First-principles data

compound & symmetry & case & theory & remark & binding energy to the dislocation in charge state 0 (positive = attractive) [eV] \\
\hline
Si & Fd$\bar{3}$m & positive (interstitial-type) Frank partial with an W interstitial, Burgers vector 1/3⟨111⟩, line along ⟨110⟩, fault plane (111), core structure: 5/7 ring, with every atom fourfold, one defect per 15.4 Å of line & r2SCAN & this method missed its lab check & 1.22 \\